Task: estimate the r2SCAN+rVV10 result for the reaction HfCpCl3 → C5H4Cl3Hf* + H* (by C-H scission, with the H going to the surface's N; HfCpCl3 = trichloro(cyclopentadienyl)hafnium) on bare TiN(100) (1.16 nm² cell).
Answer: d<sub>TS</sub>(H–N) of the bond formed in the reaction 1.21 Å, d<sub>TS</sub>(C–H) of the bond cleaved in the reaction 1.56 Å and lower bound on the imaginary frequency of the transition state 958 cm-1

Q: What does r2SCAN + T-matrix give for Sc on Al's site in wurtzite AlN (space group P63mc) (neutral) (remark: not checked against measurements)?
A: The resonance frequency for phonon scattering is 5.2 THz.

Q: What does HSE06 (partly with r2SCAN force constants) + T-matrix and Boltzmann transport give for interstitial H in zinc-blende GeSi (space group F-43m) (ordered model, charge -1, no free-carrier scattering, 1e20 defects/cm³) (remark: the same calculation in r2SCAN missed its lab check on dopants that give free carriers; from a small supercell, whose images affect the defect strongly; the real, disordered material conducts heat much less well)?
A: The drop in κ<sub>lat</sub> at room temperature is 36 % and the added lattice thermal resistivity Δ(1/κ<sub>L</sub>) at room temperature is 4.3 m K/kW.

Q: What does r2SCAN give for Cu self-diffusion along the Σ13 (510)[001] symmetric tilt grain boundary in fcc Cu (remark: this method missed its lab check; may depend on the cell's width)?
A: The activation energy in the easiest direction minus the bulk value is -1.55 eV.

Q: What does rev-vdW-DF2 give for the band of the Ge-H stretch of GeH bonded to three Ge (2 modes per cell) at the reacting site before the step SiH3* → SiH* + H2(g) (at two bonded surface atoms (Ge-SiH3 and Ge-H)) on otherwise H-saturated Ge(110) surface (simulation cell of 1.4 nm²)?
A: The intensity-weighted band center in the harmonic approximation is 1969 cm-1.

Task: estimate the r2SCAN result for an O atom (bonded to 1 In, 2 Ga and 1 Zn; 3.23 Å from the defect) at an O vacancy (charge +2; the missing O was bonded to 3 In and 1 Ga; nearest metals Ga at 2.1 Å, In at 2.3 Å, In at 2.4 Å, In at 2.5 Å and Zn at 3.1 Å) in amorphous InGaZnO<sub>4</sub> (a-InGaZnO<sub>4</sub>) (remark: such values missed their lab check; a learned potential made the glass; includes a lasting rearrangement of the glass).
Answer: NQCC C_Q for ¹⁷O 2.76 MHz and asymmetry parameter of the nuclear quadrupole interaction 0.74

Q: What does r2SCAN give for an O atom (bonded to 1 In and 3 Ga at 1.86 to 2.16 Å) in amorphous In-Ga oxide (In:Ga = 1:2) (defect-free, quenched sample 1) (remark: such values missed their lab check; a learned potential made the glass)?
A: The NQCC C_Q for ¹⁷O is 2.63 MHz and the asymmetry parameter of the nuclear quadrupole interaction is 0.69.

Q: What does r2SCAN-D4/SMD//B3LYP-D4 give for the aqueous cleavage of the Si-N bond of Si(NH2)3-N(CH3)SiH3 (a cluster model of SiCN) by acid hydrolysis with H3O⁺ (3 further explicit waters, etchant at 1 mol/L, associative path) (remark: this method missed its lab check; probably overstates the barrier, as another protonated group would leave first; ωB97M-V's Si-N barriers are far below those from measured etch rates)?
A: The maximum Gibbs energy rise from the reactants or any minimum to a later transition state at 25 °C is 60.7 kJ/mol and the log10 of the reaction rate per bond in 1/s from the Eyring equation at 25 °C with 1 M etchant is 2.2.